{"formula": "Hf(OiPr)4 adsorbed on TiN(111), with a full layer of O in the places of the next N", "case": "adsorbed without dissociation, 0.68/nm²", "xc": "rev-vdW-DF2", "remark": "not checked against measurements; an idealized termination; counts from the monomer, though the vapour can be largely dimers; at best metastable, as a reacted form is lower in r2SCAN+rVV10; a bond of the surface opens", "electronic adsorption energy ΔE_ads, exothermic negative [eV]": -1.79}
{"formula": "zinc-blende AlP", "sg": "F-43m", "case": "Zn on Al's site, charge -1", "xc": "PBEsol (partly with r2SCAN force constants) + T-matrix", "remark": "not checked against measurements; the defect's scattering is probably a little low; a weak resonance can come from the cell's size", "resonance frequency for phonon scattering [THz]": 2.7}
{"formula": "C2H5* fragmentation step giving CH3* + CH2* on an Ru(10-11) slab", "xc": "harmonic transition-state theory on rev-vdW-DF2", "remark": "this method missed its lab check on barriers", "log10(k1/s⁻¹), forward step, T = 200 °C": 4.0, "log10(k1/s⁻¹), forward step, T = 300 °C": 5.6, "log10(k1/s⁻¹), forward step, T = 400 °C": 6.8, "log10 of the reverse reaction rate per site in s⁻¹ at unit coverages and 300 °C": -0.2}
{"formula": "am-SiO2 with a surface OH concentration of 4.1 per nm²", "case": "Si atom (in Cl2Si; bonded to 2 Cl, and to 2 O of the surface) of the adsorbed product of the step O-H* + O-SiCl3* → (O)2SiCl2* + HCl (earlier: SiCl4 binds at O-H and loses Cl as HCl), at a coverage of 0.69/nm²", "xc": "r2SCAN ΔSCF on r2SCAN+rVV10 geometries", "remark": "not checked against measurements; one small patch, and a learned potential made the glass; the surface is metastable, as it has a lower form; the product may have lower forms", "Si 2p3/2 XPS peak shift in binding energy, referenced to Si with 4 bonded Cl neighbours in SiCl4 vapour [eV]": -0.67, "initial-state contribution to the silicon 2p3/2 chemical shift from silicon with 4 bonded chlorine neighbours in SiCl4 vapour [eV]": -0.34, "final-state relaxation contribution to the Si 2p3/2 chemical shift from silicon bonded to 4 chlorine atoms in the free SiCl4 molecule [eV]": -0.33}
{"formula": "(114)[1-10] symmetric tilt GB of C11b MoSi2 with an interstitial N solute", "case": "solute concentration at the boundary of 1 atom/0.81 nm²", "xc": "PBEsol", "remark": "not checked against measurements; the fracture surfaces are metastable", "change in Griffith work of interfacial separation per solute atom (Rice-Wang, negative if embrittling), solute at the energetically preferred site on either fracture surface [eV]": -1.76}
{"formula": "[ReO3(OH)(H2O)](aq) + HF ⇌ [ReO3F(H2O)2](aq)", "xc": "PBE0-D3(BJ)/SMD//B3LYP-D4 with no outer waters", "remark": "not checked against measurements, and ωB97M-V/SMD's mean absolute error on binding constants is 8.1 log units", "log K at 25 °C": 1.7}
{"formula": "bare Pt(111) slab", "case": "tricarbonyl(trimethylenemethane)ruthenium adsorbed on a full inhibitor layer of aniline (bound by aniline → aniline*; 1.8 per nm²), cell footprint 1.67 nm²", "xc": "transition-state theory on r2SCAN+rVV10", "remark": "not checked against measurements; it binds more strongly between the inhibitors; rates may be too high at low temperature; with estimated vibrations", "kB T² d ln k_des/dT for molecular desorption at 250 °C [eV]": 0.64, "log10 of the prefactor of molecular desorption in s⁻¹ at 250 °C": 17.6, "log10 of the rate constant for non-dissociative desorption in s⁻¹ at 150 °C": 9.9, "log10 of the rate constant for non-dissociative desorption in s⁻¹ at 250 °C": 11.3, "log10 of the rate constant for non-dissociative desorption in s⁻¹ at 350 °C": 12.3}
{"formula": "amorphous indium-zinc oxide (1:3 In:Zn)", "case": "In atom (bonded to 5 O; 3.69 Å from the defect) at an O vacancy (charge 0; the missing O was bonded to 1 In and 3 Zn; nearest metals Zn at 1.7 Å, In at 1.9 Å, Zn at 2.1 Å, Zn at 2.4 Å and Zn at 3.2 Å)", "xc": "r2SCAN", "remark": "not checked against measurements; a learned potential made the glass; it may ionize in a larger cell; with the core hole its sign may differ", "In 1s XPS binding energy shift (initial-state approximation) referenced to the mean of all In sites in the defect-free film [eV]": -0.17, "defect-induced initial-state shift in the In 1s binding energy of the same atom [eV]": 0.11}
{"formula": "GaAs", "case": "Zn_{Ga} center, charge -1, atom: As with 3 Ga at 2.43 Å and 1 Zn at 2.44 Å, 2.4 Å from the defect", "xc": "PBEsol ΔSCF on r2SCAN geometries", "remark": "such values missed their lab check; one k-point can split like atoms by about 0.3 eV", "As 3d core-level binding energy shift from the defect-free crystal [eV]": -0.47}
{"formula": "amorphous InGaZnO4 (cooled at 3 K/ps)", "case": "O atom (bonded to 1 In, 2 Ga and 1 Zn; 3.60 Å from the defect) at interstitial H (charge -1; as H on metal; nearest metals Zn at 1.7 Å, In at 2.0 Å, Ga at 2.4 Å, Zn at 3.0 Å and Ga at 3.1 Å)", "xc": "HSE06 on r2SCAN geometries", "remark": "such values missed their lab check; a learned potential made the glass; usually not the lowest form at this charge", "¹⁷O C_Q [MHz]": 4.45}
{"formula": "tetragonal (P42/nmc) ZrO2:Sb with Sb at a cation-site fraction of 18.8% and compensating V_O at an O-site fraction of 4.69%", "case": "zero stress, one Zr26Sb6O61 special quasirandom structure (SQS)", "xc": "LDA", "remark": "not checked against measurements; the tetragonal cell is distorted, and is tetragonal only on average", "smallest pseudocubic lattice constant [angstrom]": 5.086, "intermediate pseudocubic lattice constant [angstrom]": 5.093, "pseudocubic long-axis length [angstrom]": 5.169}
{"formula": "amorphous HfO2 with 6.7 OH per nm²", "case": "reaction O-H* + HfCl4 → O-HfCl3* + HCl at a full inhibitor layer of butylamine (bound by BuNH2 + OH* → C4H10N* + H2O; 4.2 per nm²), less one molecule per cell,, 1.19 nm² cell", "xc": "HSE06-D3(BJ)//r2SCAN+rVV10", "remark": "not checked against measurements; one patch of a glass that a learned potential made; the separated products may be too high", "energy of the separated products relative to the separated reactants [eV]": -1.24}